Simulation summary

HSE12 run on Nb2Ru3Ti(11-20) slab in P-3m1, thickness t = 6.6 Å finished: mean density of states in a window of roughly ±0.2 eV centred on E_F = 0.493 states/eV per atom
mBEEF run on Ir3PtCu4 in C2/m finished: mean density of states in a window of roughly ±0.4 eV centred on E_F = 1.095 states/eV per atom
HSE06 hybrid DFT run on double perovskite La2MnNiO6(010) slab in P2_1/c, thickness t = 10.8 Å finished: electron affinity = 3.99 eV
BEEF-vdW run on HfIn6Ti5 in Immm, neutral indium vacancy (VIn) (next to 1 Hf, 4 In and 7 Ti), calculated in a cell of 36 atoms finished: mean density of states in a window of roughly ±0.4 eV centred on E_F = 0.942 states/eV per atom
PET-OMat-S (machine-learned potential) run on Pt2SrZn3 in P6/mmm, zirconium-for-strontium substitution (ZrSr), substitution level 1/6 finished: substitution energy = 0.62 eV
DFT-LDA run on SiSrZn in P6_3/mmc finished: mean density of states in a window of roughly ±0.2 eV centred on E_F = 0.240 states/eV per atom
r2SCAN meta-GGA run on B4Nb2Sc(010) slab in Immm, thickness t = 6.7 Å finished: calculated E_gap = 0.00 eV
DSH run on Ba2O7V2 in P-1 finished: calculated largest gap near E_F = 6.466 eV, calculated occupied-unoccupied gap = 6.466 eV